DFT results

1. LiFeSSe (P3m1), (11-20) surface, 7.0 Å film: GGA-PBEsol (remark: doubtful) work function Φ 4.72 eV
2. B1 MgO (001), 12.8 Å film: HSE06@PBE theoretical minimum direct band gap 5.123 eV; vs expt.: bulk MgO (Fm-3m): band gap 7.67 eV (ground-state structure, not zinc-blende; at Γ)
3. GeBi₂Te₄ (R3m, No. 160), two-dimensional structure, 1 layer: r2SCAN+rVV10 (remark: doubtful) CBM depth below vacuum 4.98 eV
4. ordered Sn₀.₂₅Si₀.₇₅ (P3m1, No. 156): r²SCAN ΔH_f 0.16 eV per atom